Task: estimate the HSE06 on r²SCAN geometries result for Mg on Al's site at the Al core of the 30° Shockley partial in AlAs (F-43m) (Burgers vector 1/6⟨112⟩, line along ⟨110⟩, glide plane (111), core structure: glide set, with its core atoms paired along the line, one defect per 16.1 Å of line) (remark: the same calculation in r2SCAN missed its lab check in Si; includes the potential of a charged line, which depends on the cell).
Answer: dislocation binding energy with the Fermi level at the middle of the band gap, positive if attractive, defect charge -1 in the bulk and +1 at the dislocation core 0.67 eV and binding energy to the dislocation in charge state -1 (positive = attractive) 0.16 eV

Task: estimate the r²SCAN result for Re_Si at the 60° perfect dislocation in cubic Si (#227) (Burgers vector 1/2⟨110⟩, line along ⟨110⟩, glide plane (111), core structure: glide set, with a 5/7 ring and its core atoms paired along the line, one defect per 15.4 Å of line) (remark: this method missed its lab check).
Answer: binding energy to the dislocation in charge state 0 (positive = attractive) 1.04 eV